DFT results

| compound | space group | case | theory | remark | γ<sub>surf</sub> [J/m2] |
|---|---|---|---|---|---|
| GaSb | P4<sub>2</sub>/mnm | (001) face, t<sub>film</sub> = 8.7 Å | LAK | doubtful: it includes the strain energy of another functional's geometry | 0.4 |
| LaAlGe<sub>2</sub> | Cmcm | (001) face, t<sub>film</sub> = 7.1 Å | PET-OMAD-S (machine-learned potential) | - | 0.4 |
| Ir2In5 | C2/c | (001) surface, 7.6 Å film | r2SCAN+SOC | doubtful: it includes the strain energy of another functional's geometry | 0.9 |
| ordered AlP<sub>0.5</sub>Sb<sub>0.5</sub> | I-42d | (110) face, t<sub>film</sub> = 6.2 Å | DFT-PBEsol | - | 0.8 |
| Y<sub>2</sub>CF<sub>2</sub> | P-3m1 | (11-20) face, t<sub>film</sub> = 7.3 Å | DFT (r2SCAN) | - | 1.5 |
| ordered Hf<sub>0.5</sub>Zr<sub>0.5</sub>Pd<sub>2</sub>In | P-6m2 | (11-20) face, t<sub>film</sub> = 8.9 Å | PET-MAD-S 1.6 (machine-learned potential) | - | 1.6 |
| CaO<sub>2</sub> | C2/c | (010) face, t<sub>film</sub> = 3.5 Å | MACE-MPA-0 (machine-learned potential) | - | 1.0 |
| Y<sub>3</sub>Cu<sub>2</sub>In<sub>3</sub> | P-62m | (10-10) face, t<sub>film</sub> = 6.5 Å | DFT-PBEsol | - | 1.5 |